DFT results

| crystal | space group | case | functional | remark | result |
|---|---|---|---|---|---|
| Pt$_{3}$PdSi$_{4}$ | Pm, No. 6 | Ni-on-Pt substitution (site 3 of 3), under +1% of biaxial strain in the (010) plane (on the ordered crystal's own axes), 16.7% Ni | GGA-PBE | - | D(E) averaged from about 0.4 eV below to about 0.4 eV above E$_{F}$ 0.271 states/eV per atom |
| Si$_{2}$CGe | R3m, No. 160 | neutral Ge-on-Si antisite defect (next to 1 C), 28-atom cell | LDA | - | D(E) averaged from about 0.4 eV below to about 0.4 eV above E$_{F}$ 0.117 states/eV per atom |
| Hf$_{2}$Ti$_{2}$NbN$_{5}$ | Imm2, No. 44 | - | r²SCAN | - | D(E) averaged from about 0.4 eV below to about 0.4 eV above E$_{F}$ 0.420 states/eV per atom |
| Nb$_{2}$W$_{3}$ | Fmmm, No. 69 | - | GGA-PBE | - | D(E) averaged from about 0.4 eV below to about 0.4 eV above E$_{F}$ 0.556 states/eV per atom |
| IrCu$_{2}$Al$_{3}$ | C2/m, No. 12 | - | r²SCAN | - | D(E) averaged from about 0.4 eV below to about 0.4 eV above E$_{F}$ 0.232 states/eV per atom |
| Ti$_{4}$MoN$_{5}$ | C2/m, No. 12 | - | LDA | - | D(E) averaged from about 0.4 eV below to about 0.4 eV above E$_{F}$ 0.414 states/eV per atom |
| Fe$_{2}$Co$_{3}$Ni$_{3}$ | P4mm, No. 99 | Ru-on-Fe substitution (next to 4 Co and 8 Ni), 25% Ru | LAK | - | D(E) averaged from about 0.4 eV below to about 0.4 eV above E$_{F}$ 0.592 states/eV per atom; electron spin polarization in an energy window around E$_{F}$ -55.34 %; total spin magnetic moment of the cell 25.62 μ_B; maximum local spin moment 3.109 μ_B |
| copper | - | neutral Cu vacancy, 27-atom cell | r²SCAN | - | D(E) averaged from about 0.4 eV below to about 0.4 eV above E$_{F}$ 0.258 states/eV per atom |
| ordered Hf$_{0.5}$Zr$_{0.5}$C | R$\bar{3}$m, No. 166 | - | GGA-PBEsol | - | D(E) averaged from about 0.4 eV below to about 0.4 eV above E$_{F}$ 0.155 states/eV per atom |
| S-phase MgCuAl$_{2}$ | - | - | r²SCAN | - | D(E) averaged from about 0.4 eV below to about 0.4 eV above E$_{F}$ 0.256 states/eV per atom |
| Fe$_{3}$Co$_{2}$Ir$_{2}$In | Pmmm, No. 47 | - | r²SCAN | - | D(E) averaged from about 0.4 eV below to about 0.4 eV above E$_{F}$ 0.415 states/eV per atom; electron spin polarization in an energy window around E$_{F}$ -23.54 %; maximum local spin moment 3.251 μ_B |
| CoCu$_{5}$ | P$\bar{3}$m1, No. 164 | Pd-on-Cu substitution (site 1 of 3), 20% Pd | rev-vdW-DF2 | - | D(E) averaged from about 0.4 eV below to about 0.4 eV above E$_{F}$ 0.653 states/eV per atom; electron spin polarization in an energy window around E$_{F}$ -46.81 %; total spin magnetic moment of the cell 1.758 μ_B; maximum local spin moment 1.668 μ_B |
| Li | Im-3m | - | GGA-PBE | - | D(E) averaged from about 0.4 eV below to about 0.4 eV above E$_{F}$ 0.475 states/eV per atom |
| Cu$_{3}$Se$_{2}$ | Cm, No. 8 | Zn-on-Cu substitution (7-fold site), 1 in 18 | LAK | - | D(E) averaged from about 0.4 eV below to about 0.4 eV above E$_{F}$ 0.538 states/eV per atom |
| ZrCuSi$_{2}$ | P4/nmm, No. 129 | Al-on-Si substitution (8-fold site), 1 in 16 | GGA-PBEsol | - | D(E) averaged from about 0.4 eV below to about 0.4 eV above E$_{F}$ 0.416 states/eV per atom |
| GdScSi$_{2}$ | Amm2, No. 38 | neutral vacant Si site (site 2 of 2), 28-atom cell | GGA-PBE | - | D(E) averaged from about 0.4 eV below to about 0.4 eV above E$_{F}$ 0.731 states/eV per atom; electron spin polarization in an energy window around E$_{F}$ -11.42 %; total spin magnetic moment of the cell 50.81 μ_B; maximum local spin moment 7.005 μ_B |
| HfMoN$_{2}$ | P$\bar{6}$m2, No. 187 | C-on-N substitution, 12.5% C | GGA-PBE | - | D(E) averaged from about 0.4 eV below to about 0.4 eV above E$_{F}$ 0.543 states/eV per atom |
| Nb$_{4}$CoSi | P4/mcc, No. 124 | - | GGA-PBE | - | D(E) averaged from about 0.4 eV below to about 0.4 eV above E$_{F}$ 0.893 states/eV per atom |
| Si6C5Ge | Pmm2 | B substituting for C (site 3 of 3), 20% B | GGA-PBEsol | - | D(E) averaged from about 0.4 eV below to about 0.4 eV above E$_{F}$ 0.066 states/eV per atom |
| niobium metal | I4/mmm, No. 139 | under +1.5% of biaxial strain in the (001) plane | r2SCAN+D3(BJ) | doubtful | D(E) averaged from about 0.4 eV below to about 0.4 eV above E$_{F}$ 1.292 states/eV per atom |
| covellite copper monosulfide | P6$_{3}$/mmc, No. 194 | - | GGA-PBEsol | - | D(E) averaged from about 0.4 eV below to about 0.4 eV above E$_{F}$ 0.301 states/eV per atom |
| Y2Tl5In | I4/mmm | neutral Tl vacancy (next to 2 In, 6 Tl and 4 Y), 32-atom cell | GGA-PBEsol | - | D(E) averaged from about 0.4 eV below to about 0.4 eV above E$_{F}$ 0.542 states/eV per atom |
| HfZrS$_{3}$Te | P3m1, No. 156 | As-on-S substitution (site 3 of 3), 8.33% As | rev-vdW-DF2 | - | D(E) averaged from about 0.4 eV below to about 0.4 eV above E$_{F}$ 0.240 states/eV per atom |
| calcium diazenide | I4/mmm, No. 139 | - | r²SCAN | - | D(E) averaged from about 0.4 eV below to about 0.4 eV above E$_{F}$ 0.454 states/eV per atom |